formula & case & method & remark & binding energy E$_b$ of the fluorine 1s level with respect to the vacuum level of the surface without adsorbates (calibrated to one measured line) [eV] \\
\hline
bare α-Al2O3(0001) & F atom (in C2F3O2; bonded to C, and to Al of the surface) of reacted CF3COOH (split into C2F3O2 (on Al) and H (on O)), coverage 0.73 per nm² & r2SCAN ΔSCF on r2SCAN+rVV10 geometries & its lab check passed, but had no case like this; other products may be lower & 693.67 \\